Simulation summary

Within SevenNet-l3i5 (machine-learned potential), Ta₆S [P1̄, triclinic] is found to have a Hill shear modulus of 36.89 GPa, an aggregate Young's modulus Y (VRH) of 104.2 GPa, a ν (Hill average) of 0.412, a polycrystalline longitudinal elastic wave velocity vl of 4.055 km/s, a speed of sound (shear waves, polycrystal) of 1.569 km/s and a ΘD (elastic) of 203.2 K. RbCdBiBr6 [P312] (on the lattice of CsCdBiBr6) was studied in PET-OMAD-S (machine-learned potential), where its Hill shear modulus equals 3.83 GPa, its aggregate Young's modulus Y (VRH) equals 10.07 GPa, its elastic stiffness constant C11 equals 18.64 GPa, its elastic stiffness constant C12 equals 9.12 GPa, its elastic stiffness constant C13 equals 4.61 GPa and its elastic stiffness constant C33 equals 11.42 GPa. Within MACE-MPA-0 (machine-learned potential), PdCsBr₃ [P6₃/mmc, hexagonal] is found to have a Hill shear modulus of 4.11 GPa, an aggregate Young's modulus Y (VRH) of 11.14 GPa, an elastic stiffness constant C11 of 19.86 GPa, an elastic stiffness constant C12 of 7.63 GPa, an elastic stiffness constant C13 of 6.80 GPa and an elastic stiffness constant C33 of 34.63 GPa. Within GGA-PBEsol, V₅W₄Nb [P4/mmm, tetragonal] is found to have a Hill shear modulus of 58.66 GPa, an aggregate Young's modulus Y (VRH) of 162.9 GPa, an elastic stiffness constant C11 of 373.8 GPa, an elastic stiffness constant C12 of 182.7 GPa, an elastic stiffness constant C13 of 179.4 GPa and an elastic stiffness constant C33 of 366.9 GPa.